DFT results

According to r2SCAN, the C–Sc complex (C_O–Sc_Hf) in baddeleyite-type hafnia (lowest formation energy configuration for each q) (remark: the supercell may bias an open shell's anisotropy; not checked against measurements) has a lowest principal elastic dipole moment at charge +2 and E_F = E_v (positive sign: defect expands the lattice) of -7.8 eV, a middle eigenvalue of the elastic dipole tensor, charge state +2, E_F at the valence band maximum (positive for lattice expansion) of 0.5 eV and a highest elastic dipole principal value for the defect with charge +2, Fermi level at the top of the valence band (expansion positive) of 3.1 eV.
At the HSE06 level, an Au substitutional in diamond-cubic germanium (lowest formation energy configuration for each q) (remark: the spin is unsure) shows a lowest principal elastic dipole moment at charge -1 and E_F = E_v (positive sign: defect expands the lattice) of -6.3 eV, a middle eigenvalue of the elastic dipole tensor, charge state -1, E_F at the valence band maximum (positive for lattice expansion) of 5.9 eV and a highest elastic dipole principal value for the defect with charge -1, Fermi level at the top of the valence band (expansion positive) of 5.9 eV.
According to r2SCAN, Y on Ga's site next to a vacancy of Ga in zinc-blende GaP in F-43m (in the lowest form on its migration path) (remark: not checked against measurements) has a lowest principal elastic dipole moment at charge -3 and E_F = E_v (positive sign: defect expands the lattice) of -5.2 eV, a middle eigenvalue of the elastic dipole tensor, charge state -3, E_F at the valence band maximum (positive for lattice expansion) of 4.3 eV and a highest elastic dipole principal value for the defect with charge -3, Fermi level at the top of the valence band (expansion positive) of 6.2 eV.
At the HSE06 level, the N–Si complex (N_O–Si_Zr) in monoclinic zirconium dioxide in No. 14 (lowest formation energy configuration for each q) (remark: not checked against measurements) shows a lowest principal elastic dipole moment at charge -1 and E_F = E_v (positive sign: defect expands the lattice) of -3.3 eV, a middle eigenvalue of the elastic dipole tensor, charge state -1, E_F at the valence band maximum (positive for lattice expansion) of 1.9 eV and a highest elastic dipole principal value for the defect with charge -1, Fermi level at the top of the valence band (expansion positive) of 8.0 eV.
According to r2SCAN, interstitial Ta in theta-Al2O3 in C2/m (in the lowest form on its migration path) (remark: a rival form or path lies close; the supercell may bias an open shell's anisotropy; not checked against measurements) has a lowest principal elastic dipole moment at charge +2 and E_F = E_v (positive sign: defect expands the lattice) of 22.6 eV, a middle eigenvalue of the elastic dipole tensor, charge state +2, E_F at the valence band maximum (positive for lattice expansion) of 28.1 eV and a highest elastic dipole principal value for the defect with charge +2, Fermi level at the top of the valence band (expansion positive) of 36.2 eV.
According to DD-r²SCAN, the Al–Na complex (Al_Mg–Na_Mg) in rock-salt magnesia (lowest formation energy configuration for each q) (remark: not checked against measurements) has a P_min (q = 0), lowest principal value of the elastic dipole tensor P_ij (P > 0 for expansion) of -0.8 eV, an intermediate principal elastic dipole component, charge 0 (sign convention: positive = expansive) of 0.7 eV and a largest principal value of the elastic dipole tensor in charge state 0 (positive for lattice expansion) of 1.4 eV.
According to HSE06, the B–S complex (B_C–S_C) in cubic diamond (carbon) (lowest formation energy configuration for each q) has a lowest principal elastic dipole moment at charge +1 and E_F = E_v (positive sign: defect expands the lattice) of 24.4 eV, a middle eigenvalue of the elastic dipole tensor, charge state +1, E_F at the valence band maximum (positive for lattice expansion) of 26.2 eV and a highest elastic dipole principal value for the defect with charge +1, Fermi level at the top of the valence band (expansion positive) of 26.2 eV.
At the HSE06 level, Fe on Ga's site next to interstitial Li in wurtzite GaN in P63mc (in its lowest form at each charge) (remark: not checked against measurements) shows a lowest principal elastic dipole moment at charge +1 and E_F = E_v (positive sign: defect expands the lattice) of 5.1 eV, a middle eigenvalue of the elastic dipole tensor, charge state +1, E_F at the valence band maximum (positive for lattice expansion) of 8.4 eV and a highest elastic dipole principal value for the defect with charge +1, Fermi level at the top of the valence band (expansion positive) of 8.6 eV.
According to HSE06, the Zn–vacancy complex (Zn_Al–Vac_Al) in wurtzite aluminum nitride in No. 186 (lowest formation energy configuration for each q) (remark: the spin is unsure; not checked against measurements) has a P_min (q = 0), lowest principal value of the elastic dipole tensor P_ij (P > 0 for expansion) of 11.8 eV, an intermediate principal elastic dipole component, charge 0 (sign convention: positive = expansive) of 13.6 eV and a largest principal value of the elastic dipole tensor in charge state 0 (positive for lattice expansion) of 14.0 eV.
According to r2SCAN, the C–La complex (C_O–La_Hf) in ordered Hf0.5Zr0.5O2 in No. 7 (atomically ordered alloy, global-minimum geometry for each charge state q) (remark: not checked against measurements) has a lowest principal elastic dipole moment at charge +1 and E_F = E_v (positive sign: defect expands the lattice) of 11.3 eV, a middle eigenvalue of the elastic dipole tensor, charge state +1, E_F at the valence band maximum (positive for lattice expansion) of 19.3 eV and a highest elastic dipole principal value for the defect with charge +1, Fermi level at the top of the valence band (expansion positive) of 36.6 eV.
According to HSE06, the Ge–Hf complex (Ge_Y–Hf_Y) in cubic yttria (lowest formation energy configuration for each q) (remark: not checked against measurements) has a P_min (q = 0), lowest principal value of the elastic dipole tensor P_ij (P > 0 for expansion) of -8.1 eV, an intermediate principal elastic dipole component, charge 0 (sign convention: positive = expansive) of -1.7 eV and a largest principal value of the elastic dipole tensor in charge state 0 (positive for lattice expansion) of -0.5 eV.
According to DD-r²SCAN, the S–Sn complex (S_Si–Sn_Si) in diamond cubic silicon (lowest formation energy configuration for each q) has a lowest principal elastic dipole moment at charge +1 and E_F = E_v (positive sign: defect expands the lattice) of 4.8 eV, a middle eigenvalue of the elastic dipole tensor, charge state +1, E_F at the valence band maximum (positive for lattice expansion) of 7.8 eV and a highest elastic dipole principal value for the defect with charge +1, Fermi level at the top of the valence band (expansion positive) of 7.8 eV.
At the PBEsol level, interstitial Br in α-quartz germania in No. 152 (at the energy minimum of the migration path) (remark: a rival form or path lies close; not checked against measurements) shows a lowest principal elastic dipole moment at charge -1 and E_F = E_v (positive sign: defect expands the lattice) of 6.8 eV, a middle eigenvalue of the elastic dipole tensor, charge state -1, E_F at the valence band maximum (positive for lattice expansion) of 8.3 eV and a highest elastic dipole principal value for the defect with charge -1, Fermi level at the top of the valence band (expansion positive) of 12.0 eV.